copper [Fm-3m], substitutional-interstitial V-N pair (V on the Cu site), cell with 108 lattice sites, defect–defect distance 1.76 Å, 4 bridging host atoms, N 5-fold coordinated to Cu
functional: PBEsol on rescaled r²SCAN geometries
remark: not checked against measurements
pair binding energy (positive when binding is favorable): 1.580 eV

molybdenum [Im-3m], substitutional-interstitial Mg-C pair (Mg on the Mo site), periodic simulation cell of 108 sites
functional: r²SCAN
remark: not checked against measurements; the interaction reaches far, so further shells and periodic images may matter
binding energy of the lowest-energy configuration found (positive = attractive): 0.277 eV

ruthenium metal [P63/mmc], substitutional-interstitial W-C pair (W on the Ru site), cell with 96 lattice sites, defect–defect distance 2.07 Å, 4 bridging host atoms, C 5-fold coordinated to Ru
functional: RPBE on rescaled r²SCAN geometries
remark: not checked against measurements
pair binding energy (positive when binding is favorable): 0.129 eV

one Re atom on free-standing monolayer 1H-WSe2 with O in place of one Se of the upper face
functional: HSE06+rVV10 on r²SCAN+rVV10 geometries
remark: the same calculation in r2SCAN+rVV10 missed its lab check; a lower state that displaces an atom of the sheet isn't counted
E_bind at the most favourable binding site, free-atom reference, positive when bound: 2.38 eV
lowest-energy-site energy with respect to an adatom on the pristine monolayer: -1.83 eV

cobalt [Fm-3m], substitutional-interstitial Ti-C pair (Ti on the Co site), periodic simulation cell of 108 sites
functional: RPBE on rescaled r²SCAN geometries
remark: not checked against measurements
binding energy of the lowest-energy configuration found (positive = attractive): 0.127 eV